First-principles data

| Crystal | Space group | Theory | Result |
|---|---|---|---|
| Hf4GaC2Bi | P-6m2 | r²SCAN | ⟨q_Bader⟩(Hf) 1.65 e; ⟨q_Bader⟩(Ga) -1.10 e; ⟨q_Bader⟩(C) -2.29 e; ⟨q_Bader⟩(Bi) -0.91 e |
| filled skutterudite SrRu4P12 | - | r²SCAN | ⟨q_Bader⟩(Sr) 1.44 e; ⟨q_Bader⟩(Ru) 0.06 e; ⟨q_Bader⟩(P) -0.14 e |
| Eu2VO4(CO3) | P-1 | r²SCAN | ⟨q_Bader⟩(Eu) 1.98 e; ⟨q_Bader⟩(V) 2.23 e; ⟨q_Bader⟩(C) 2.38 e; ⟨q_Bader⟩(O) -1.22 e |
| Mn3InC | Pm-3m | r²SCAN | ⟨q_Bader⟩(Mn) 0.69 e; ⟨q_Bader⟩(In) -0.37 e; ⟨q_Bader⟩(C) -1.71 e |
| orthorhombic Sc2Au3Al5 | Cmc21 | r²SCAN | ⟨q_Bader⟩(Sc) 1.56 e; ⟨q_Bader⟩(Au) -3.46 e; ⟨q_Bader⟩(Al) 1.45 e |
| YAu4Sn | P6/mmm | r²SCAN | ⟨q_Bader⟩(Y) 1.84 e; ⟨q_Bader⟩(Au) -0.56 e; ⟨q_Bader⟩(Sn) 0.40 e |
| Ba2SrO3 | Immm | r²SCAN | ⟨q_Bader⟩(Ba) 1.47 e; ⟨q_Bader⟩(Sr) 1.55 e; ⟨q_Bader⟩(O) -1.50 e |
| orthorhombic Ca2NiPtZn | Imm2 | r²SCAN | ⟨q_Bader⟩(Ca) 1.33 e; ⟨q_Bader⟩(Ni) -0.76 e; ⟨q_Bader⟩(Pt) -1.66 e; ⟨q_Bader⟩(Zn) -0.23 e |
| SrPtF5 | C2/c | r²SCAN | ⟨q_Bader⟩(Sr) 1.76 e; ⟨q_Bader⟩(Pt) 1.64 e; ⟨q_Bader⟩(F) -0.68 e |
| orthorhombic Sc2Cu4Be3 | Fmmm | r²SCAN | ⟨q_Bader⟩(Sc) 1.53 e; ⟨q_Bader⟩(Cu) -1.22 e; ⟨q_Bader⟩(Be) 0.60 e |
| orthorhombic La3Zn2Ga3 | Cmcm | r²SCAN | ⟨q_Bader⟩(La) 1.31 e; ⟨q_Bader⟩(Zn) -0.52 e; ⟨q_Bader⟩(Ga) -0.96 e |
| Hf2TiRh4As4 | Pm | r²SCAN | ⟨q_Bader⟩(Hf) 1.76 e; ⟨q_Bader⟩(Ti) 1.44 e; ⟨q_Bader⟩(Rh) -0.66 e; ⟨q_Bader⟩(As) -0.58 e |